Cs2HgGeF6 (space group Fm-3m) / DFT (r2SCAN) / ρ: 5.06 g/cc / decomposition energy (negative if stable): 74 meV/atom / cohesive energy per atom: 3.74 eV/atom
calcium molybdenum fluoride (CaMoF3) (space group Pm-3m) / DFT (r2SCAN) / cell volume per atom: 16.9 Å^3/atom
Fe2Si2O5(OH)4 (space group P1) / r²SCAN+U / ρ: 3.00 g/cc / decomposition energy (negative if stable): 32 meV/atom
potassium osmium oxide (K3OsO5) (space group P3121) / DFT (r2SCAN) / first-stage gravimetric O2 release capacity: 5.2 %
Sr2MnSbO6 (space group I4/m) / DFT (r2SCAN) / ρ: 5.97 g/cc / decomposition energy (negative if stable): -7 meV/atom / cohesive energy per atom: 5.13 eV/atom
sodium vanadium tungsten oxide (NaVWO6) (space group P3) / DFT (PBEsol) / net magnetization: 0.00 Bohr magnetons per atom
Cr3TeBr7 (space group P3m1) / r²SCAN+U (remark: the magnetic order is undecided) / maximum on-site magnetic moment: 3.07 μ_B / μ0M: 0.00 T / energetic preference for ferromagnetism over the lowest-lying alternative ordering: 0.0 meV per magnetic atom
KAu5 intermetallic (space group P6/mmm) / DFT (r2SCAN) / G-modulus: 30 GPa / Young's modulus: 80 GPa
Li2ZrS3 (space group C2/c) / DFT (r2SCAN) / calculated electronic band gap: 1.50 eV
lithium yttrium molybdenum oxide (Li2Y2MoO5) (space group P-1) / DFT (r2SCAN) / formation enthalpy: -2.63 eV/atom
K6AgO2Cl (space group P4/mmm) / hybrid DFT (HSE06) / cell volume per atom: 29.0 Å^3/atom
rubidium gadolinium oxide (Rb3GdO3) (space group P213) / DFT (r2SCAN) (remark: the magnetic order is undecided) / net magnetization: 1.00 Bohr magnetons per atom
Dy2SiTe (space group I41/amd) / DFT (r2SCAN) / ρ: 7.33 g/cc / total density of states (TDOS) at EF: 0.126 per eV per atom
CdFeF4 (space group C2/c) / r²SCAN+U / cell volume per atom: 12.6 Å^3/atom
rubidium protactinium tantalum oxide (Rb2PaTaO6) (space group Fm-3m) / r²SCAN+U / ρ: 7.57 g/cc
K2OsTaO6 (space group Fm-3m) / DFT (r2SCAN) / decomposition energy (negative if stable): 9 meV/atom